Q: What does r2SCAN give for amorphous indium zinc oxide (2:1 In:Zn) with one O replaced by N (at an O site originally bonded to Zn at 1.87 Å, In at 2.04 Å, Zn at 2.05 Å, Fermi level at the conduction band minimum, against ½N2 and ½O2) (remark: a learned potential made the glass; not checked against measurements, and a related check on crystals missed; a single hole may be bound too weakly; one site in one model)?
A: The energy required to form the defect in charge state 0 is 4.39 eV.

Q: What does r2SCAN give for the N_{Ge}-O_{i} associate in diamond-cubic germanium (in its lowest form at each charge)?
A: The (-1/0) acceptor level above the valence band is 0.16 eV, the d(ET − EV)/dp, 0/-1 level is -3 meV/GPa and the pressure coefficient of the (0/-1) transition level relative to the conduction band, as depth below the CBM is 49 meV/GPa.

Q: What does harmonic transition-state theory on r2SCAN+rVV10//rev-vdW-DF2 give for *CH2OH → *CH2 + *OH on the Al-terminated (100) facet of RuAl (remark: the same calculation in rev-vdW-DF2 missed its lab check on barriers)?
A: The log10(k1/s⁻¹), forward step, T = 200 °C is 7.7, the log10(k1/s⁻¹), forward step, T = 300 °C is 8.8, the log10(k1/s⁻¹), forward step, T = 400 °C is 9.6 and the log10 kb (s⁻¹ per site, unit coverages) at 300 °C is 2.0.

Task: estimate the ωB97X-D3(BJ) result for the transition state of the gas-phase reaction Al(CH3)3 + SiH(OSiH3)3 → AlH(CH3)2 + Si(CH3)(OSiH3)3 (singlet path; second reactant: a molecular model of a hydride; surface modeled: silica).
Answer: bond-forming Si···C distance 2.08 Å and Si–C Mayer bond order (forming bond) 0.67

Q: What does r2SCAN+rVV10 give for undoped tetragonal ZrO2 (P42/nmc) with charge-uncompensated vacancies on 3.12% of O sites (clamped to the polar phase's (001) plane at 0% biaxial strain, in its own lowest orientation, Zr32O62 cell)?
A: The effective coordination number of Zr is 6.3, the average length of bonds to Zr is 2.149 Å, the effective coordination number of O is 3.2 and the average length of bonds to O is 2.148 Å.

Task: estimate the ωB97M-V//ωB97X-D3(BJ) result for the gas-phase dissociation WF4(NH2)⁺ → WF4 + NH2⁺ (remark: not checked against measurements).
Answer: energy of dissociation at 0 K 6.07 eV

Q: What does r2SCAN+rVV10 give for (Sc, Ta) co-doped anatase TiO2 (1 Sc_Ti + 1 Ta_Ti in 8 f.u.) (lowest arrangement found, stress-free, space group P-42m, the ideal anatase cell's axes a ≤ b) (remark: this method missed its lab check)?
A: The soft-mode wavenumber along a is 86 cm-1, the soft-mode frequency ωs in the b direction is 86 cm-1, the soft-mode frequency (E ∥ c) is 354 cm-1, the fraction of the a-axis ionic permittivity due to the soft mode is 0.39, the soft-mode share of the b-axis lattice permittivity is 0.39 and the fraction of the c-axis ionic permittivity due to the soft mode is 0.73.

Task: estimate the r2SCAN result for interstitial Mo in Si-rich a-SiN:H (13 at.% H) (charge +1, mean over cells) (remark: the glass is a bond-switching model).
Answer: N↑ − N↓ in the initial state of migration 2 Bohr magnetons, nearest-neighbour distance of Mo in the initial state of migration 1.85 Å and strain energy of the glass in the initial state of migration 2.52 eV

Task: estimate the DD-PBE0 on r2SCAN geometries result for interstitial Y in amorphous Si4O5N2 (charge +3, Fermi level at mid-gap, mean over cells' lowest sites) (remark: not checked against measurements; a learned potential made the glass).
Answer: solution energy with a gas-phase Y atom as reference -3.85 eV

Q: What does r2SCAN+rVV10 give for aniline adsorbed on β-Si3N4(0001) with 6.0 NH2 and 6.0 NH per nm² (coverage 0.67 per nm², intact)?
A: The adsorption-induced deformation energy of the surface is 0.06 eV, the deformation energy of the adsorbate is 0.02 eV, the E_int between the deformed adsorbate and surface is -0.75 eV and the nonlocal correlation contribution to the adsorption energy (dispersion) is -0.30 eV.

Q: What does rev-vdW-DF2 give for one B atom filling a single Co vacancy 3.8 Å beneath the Si-terminated (111) facet of CoSi2 (remark: this method missed its lab check on pure metals; the thin clean slab is slightly more stable with its upper planes slid)?
A: The B-for-Co substitutional energy with μ(B) = E(BH3, gas) − (3/2)E(H2, gas) and μ(Co) = E(FM bulk Co) per atom is 0.60 eV.

Task: estimate the r2SCAN+rVV10 result for N on Se's site in As2Se3 (space group C2/m) (on the 4i site with 3 As neighbours at a mean 2.59 Å).
Answer: Bader charge on N for defect charge state q = -1 -1.38 e

Q: What does PBEsol (partly with r2SCAN force constants) + T-matrix and Boltzmann transport give for the point defect Co_{Ga} in zinc-blende gallium(III) phosphide (space group F-43m) (charge -1, 3 unpaired electrons, no free-carrier scattering, 1e20 defects/cm³) (remark: the same calculation in r2SCAN missed its lab check on dopants that give free carriers; the defect's scattering is probably a little low; leaves out scattering by the defect's spin or reorientation; the change in the bonds probably reaches beyond the atoms calculated)?
A: The lattice thermal conductivity (T = 300 K, boundary mean free path Λb = 20 nm) is 7.36 W/(m·K), the lattice thermal conductivity (T = 300 K, boundary mean free path Λb = 100 nm) is 18.3 W/(m·K) and the lattice thermal conductivity (T = 300 K, boundary mean free path Λb = 1000 nm) is 44.2 W/(m·K).

Q: What does HSE06-D3(BJ)//r2SCAN+rVV10 give for Si2Cl6 adsorbed on SiOCH model surface of methylated a-SiO2 (2.8 Si-CH3/nm², 1.4 OH/nm²) (1.45 nm² cell) (remark: not checked against measurements; one patch of a glass that a learned potential made; the slab may have a lower form)?
A: The adsorption energy of the intact molecule, negative when bound is -0.71 eV.

Q: What does transition-state theory on rev-vdW-DF2 give for an Al monomer on the bare TiN(111) surface with Ti termination (remark: the same calculation in r2SCAN+rVV10 missed its lab check on barriers; the program warned about an electronic state)?
A: The k_hop per path along the easiest direction (T = 25 °C) is 3.9e+09 s⁻¹, the k_hop per path along the easiest direction (T = 100 °C) is 1.6e+10 s⁻¹, the k_hop per path along the easiest direction (T = 250 °C) is 7.7e+10 s⁻¹ and the k_hop per path along the easiest direction (T = 400 °C) is 1.9e+11 s⁻¹.

Task: estimate the transition-state theory on rev-vdW-DF2//r2SCAN+rVV10 result for the reaction SiH4(g) → SiH3* + H* (dissociative adsorption) at the two atoms of one dimer (bare Si and bare Si) on clean silicon (001) 2×1 surface with one germanium atom in the nearest like top-layer site not bonded to the site (2.36 nm² cell) (remark: r2SCAN+rVV10 missed its lab check on barriers).
Answer: log10 r (r in s⁻¹ per free site), from the gas phase at 1 Torr and 400 °C 2.6, log10 r (r in s⁻¹ per free site), from the gas phase at 1 Torr and 600 °C 2.7, log10 r (r in s⁻¹ per free site), from the gas phase at 1 Torr and 800 °C 2.8, log10 r (r in s⁻¹ per free site), from the gas phase at 1 Torr and 1000 °C 2.9, common logarithm of the rate constant in s⁻¹ for the adsorbed reactant to cross the barrier at 400 °C 9.7 and common logarithm of the rate constant in s⁻¹ for the adsorbed reactant to cross the barrier at 600 °C 10.2